Computed values

InFeNP in Pmm2, -3% biaxial strain in the (001) plane | GGA-PBEsol (remark: doubtful) | shortest bond length from Fe to its first coordination sphere: 1.800 Å | maximum first-shell bond length around iron: 1.800 Å
NbSe2Br2 in C2/m, +3.6% biaxial strain in the (001) plane, other dimensions held | PBE+D3(BJ) | calculated smallest direct gap: 0.779 eV
tetragonal SmZnSi in #129 | MACE-MPA-0 (machine-learned potential) (remark: without LO-TO splitting) | highest optical phonon frequency at Γ: 274 cm-1
rhombohedral GaBSb2 in #160 | LDA | density of states within about 0.2 eV of the Fermi energy: 0.061 states/eV per atom
rhombohedral Sc2InGaO6 in #146 | LDA | calculated smallest direct gap: 3.335 eV
orthorhombic HfW2NbC4 in #25 | SCAN | atomic volume: 11.2 Å^3/atom
tetragonal Sb2O5 in #139, lattice parameters set to Ta2O5 values | GGA-PBE | calculated bandgap: 0.00 eV [lab value: Sb2O5 (phase not stated): band gap 3.0 eV (anodic passive film on the metal)]
rhombohedral MgZnO2 in #166, uniaxial [1-100] strain of -0.8% | GGA-PBEsol (remark: without LO-TO splitting) | highest optical phonon frequency at Γ: 537 cm-1
TiSTe, free-standing 2D crystal, both in-plane lattice constants changed by +1% | GGA-PBE (remark: without LO-TO splitting) | highest optical phonon frequency at Γ: 336 cm-1
orthorhombic Y2TaNbO8 in #71 | MACE-MPA-0 (machine-learned potential) | modulus of rigidity (Hill average): 72.06 GPa | modulus of elasticity (Hill average): 188.9 GPa | polycrystalline Poisson's ratio ν (Hill average): 0.311 | longitudinal sound velocity vl (polycrystalline): 6.690 km/s | polycrystalline transverse sound velocity: 3.505 km/s | θD from elastic constants: 488.1 K
ScInN2 in P3m1, +1.2% biaxial strain in the (0001) plane | LDA | atomic volume: 14.3 Å^3/atom
rhombohedral InAlTe3 in #148 | WC (remark: doubtful) | density of states within about 0.2 eV of the Fermi energy: 0.026 states/eV per atom
trigonal Ti4In2NO in #164 | GGA-PBEsol | E_f: -1.32 eV/atom
monoclinic SnSiSe4 in #5 | LDA | directionally averaged hole effective mass (harmonic mean): 0.881 m_0
orthorhombic MgZn3O4 in #38 | GGA-PBEsol | maximum first-shell bond length around oxygen: 1.985 Å
Pb2ZrSnO6 in Pmm2 | GGA-PBEsol | E_f: -1.99 eV/atom